compound & space group & system & functional & remark & result \\
\hline
WMoS$_3$Se & P3m1, No. 156 & S-site Cl (ClS) (site 2 of 3), 16.7% Cl doping & LDA & doubtful & net spin moment of the cell 0.000 μB; largest spin moment on one atom 0.000 μB \\
rock-salt CeTe & - & (001) slab, 12.5 Å thick film & PBEsol & - & work function 3.12 eV \\
TaMoS4 & P-6m2 & Re substituting for Ta, 1 in 4 & PBE+D3(BJ) & - & lattice constant a 3.201 Å; lattice constant c 12.00 Å; mean distance from the doped site to its 6 nearest neighbours 2.403 Å; change in volume per atom -1.666 % \\
Mg4SnSiO8 & F-43m & - & PBE & - & bulk modulus 142 GPa \\
In2Al3P4As & R3m & - & r2SCAN & - & theoretical widest gap near the Fermi level 1.693 eV; theoretical gap between filled and empty levels 1.693 eV \\
Sn$_6$Ge$_3$Si$_5$ & P1, No. 1 & Sn-site Bi (BiSn) (site 5 of 6), substituted fraction x = 1/12 & PBE & - & substitution energy 0.54 eV \\
AlGa$_2$B$_3$N$_6$ & Cm, No. 8 & - & WC & - & hole mass (harmonic mean over directions) 0.625 m_e \\
HfZr$_7$N$_8$ & C2/m, No. 12 & neutral Zr vacancy (VZr) (site 1 of 4), simulation box of 32 atoms & r2SCAN & - & density of states within about 0.4 eV of the Fermi level 0.264 states/eV per atom \\